First-principles data

crystal  space group  theory  G [GPa]  modulus of elasticity in tension [GPa]
V6CdCu9K2O26  #6  r2SCAN+U  24  67
Cu2TlTe2  #139  r2SCAN+rVV10  16  43
Ho3Y  P63/mmc  GGA-PBEsol  28  68
CuRb2Br5  #107  r2SCAN+rVV10  5  15
Mg4BaSi3  #123  r²SCAN  48  111
clinopyroxene CoCaSi2O6  -  r2SCAN+U  64  163
NbSb3O7  #2  r2SCAN+rVV10  23  57
CdLa2N  #63  r²SCAN  29  76